First-principles data

We ran TM on Au₆Cu₃Ga₂ [P1̄] (remark: doubtful: it includes the strain energy of another functional's geometry) and found that its formation energy per atom is -0.09 eV/atom.
When NiPt₇Zr [Fmm2] is calculated with SevenNet-0 (machine-learned potential), the formation energy per atom is -0.45 eV/atom.
We ran r²SCAN on Cs₂Se₄SrZn₂ [C2/m] and found that its formation energy per atom is -1.41 eV/atom.
We ran N12 on MnPt4Fe2Co3 [P2/m] (remark: doubtful: it includes the strain energy of another functional's geometry) and found that its formation energy per atom is -0.06 eV/atom.
When CuPt₃RuTa [R3m] is calculated with HSE06 (remark: doubtful: it includes the strain energy of another functional's geometry), the formation energy per atom is -0.14 eV/atom.
When karrooite (MgO₅Ti₂) is calculated with PBEsol, the formation energy per atom is -3.11 eV/atom. Measurements on it find a formation enthalpy of -3.251 eV/atom (298 K, solution calorimetry).
We ran PET-OMat-S (machine-learned potential) on AgAl₆Cu₄Ni [I4/mmm] and found that its formation energy per atom is -0.20 eV/atom.
We ran HSE06+D3(BJ) on a 2D slab of GeNi₃Te₂ [P6₃/mmc] (layer count 1) (remark: doubtful: it includes the strain energy of another functional's geometry) and found that its formation energy per atom is -0.20 eV/atom.
When a 2D slab of Se₁₀Sn₃Zr₂ [C2/m] (layer count 1) is calculated with r2SCAN+rVV10+SOC (remark: doubtful: it includes the strain energy of another functional's geometry), the formation energy per atom is -0.80 eV/atom.
We ran PBEsol on Al₄CoPt₃ [R3] and found that its formation energy per atom is -0.87 eV/atom.
When Co₂FeNiPd [P1̄] is calculated with PET-OMat-S (machine-learned potential), the formation energy per atom is 0.02 eV/atom.
We ran PET-OMAD-S (machine-learned potential) on Si₃TaTi₂ [P2/m] and found that its formation energy per atom is -0.51 eV/atom.
We ran r²SCAN on SSc₃Se₂ [Immm] and found that its formation energy per atom is -1.94 eV/atom.
We ran HSE06 on Ge₃Zr [Cmcm] (remark: doubtful: it includes the strain energy of another functional's geometry) and found that its formation energy per atom is -0.41 eV/atom.
When PtNb2Te6 [C2/m] is calculated with rVV10, the formation energy per atom is -0.33 eV/atom.
We ran rev-vdW-DF2 on I₆InLu [C2] and found that its formation energy per atom is -1.23 eV/atom.
When ScBiSe3 [R3m] is calculated with HSE06+D3(BJ), the formation energy per atom is -1.18 eV/atom.
We ran LDA on Ba₃BiNa₃Sb₂ [P6̄2m] (remark: doubtful: it includes the strain energy of another functional's geometry) and found that its formation energy per atom is -0.92 eV/atom.
We ran SCAN on Cu2AlGaSe2Te2 [C2] (remark: doubtful: it includes the strain energy of another functional's geometry) and found that its formation energy per atom is -0.45 eV/atom.
When Y3PSb2 [I4/mmm] is calculated with HSE06 (remark: doubtful: it includes the strain energy of another functional's geometry), the formation energy per atom is -1.49 eV/atom.
When NZn₃Zr₃ [Fd3̄m] is calculated with vdW-DF (remark: doubtful: it includes the strain energy of another functional's geometry), the formation energy per atom is -0.82 eV/atom.
When Al₈CuRh₂ [C2/m] is calculated with HSE06 (remark: doubtful: it includes the strain energy of another functional's geometry), the formation energy per atom is -0.57 eV/atom.
When CaNi4Ge6 [I-42m] is calculated with PBEsol, the formation energy per atom is -0.35 eV/atom.
We ran PBEsol on HfN₆Y₅ [C2/m] and found that its formation energy per atom is -1.89 eV/atom.
When Ga₂Si₂Sr [P3̄m1] is calculated with PBEsol, the formation energy per atom is -0.24 eV/atom.
We ran HSE06 on Li3Lu3Se5S [Cm] and found that its formation energy per atom is -1.89 eV/atom.
When Au₅Cu₃ [Amm2] is calculated with PBEsol, the formation energy per atom is -0.02 eV/atom.
We ran PET-OMat-S (machine-learned potential) on Au₂SbSr₂ [Immm] and found that its formation energy per atom is -0.80 eV/atom.
When a 2D slab of HfTe₆Ti₂ [P3̄1m] (layer count 1) is calculated with r2SCAN+SOC (remark: doubtful: it includes the strain energy of another functional's geometry), the formation energy per atom is -0.84 eV/atom.
When Al2S2Se [I41md] is calculated with PET-MAD-S 1.6 (machine-learned potential), the formation energy per atom is -1.19 eV/atom.
When F₆Fr₂LuRb [Fm3̄m] is calculated with HSE06, the formation energy per atom is -3.39 eV/atom.
We ran rev-vdW-DF2 on ordered In₀.₅Ga₀.₅S [C2/m] and found that its formation energy per atom is -0.65 eV/atom.